DFT results

r2SCAN+rVV10 predicts that the reaction La-O + H2S → La-SH + H-O of one molecule with one La-O bond in amorphous La2Si2O7 (at one 2.41 Å bond picked for a low transition state, with the attacked La bonded to 7 O, and the leaving O to 1 Si and 2 La at angles of 97° and 121° to the bond, with the molecule beside it, before it reacts) (remark: a learned potential made the glass; other bonds change too) has a Bader charge of the attacked La of 2.23 e, a Bader charge of the leaving O of -1.55 e, a Bader charge of the molecule's S of -0.08 e and a Bader charge of the transferred H of 0.02 e.

r2SCAN+rVV10 gives the reaction La-O + HBr → La-Br + H-O of one molecule with one La-O bond in amorphous La2O3 (at one 2.48 Å bond picked as typical, with the attacked La bonded to 7 O, and the leaving O to 4 La at angles of 93°, 98° and 103° to the bond, before the molecule comes) (remark: a learned potential made the glass) a Bader charge of the attacked La of 2.07 e and a Bader charge of the leaving O of -1.40 e.